Simulation summary

crystal; system; method; valence band maximum below the vacuum level [eV]
GaSbTe3; sheet; PBE; 4.81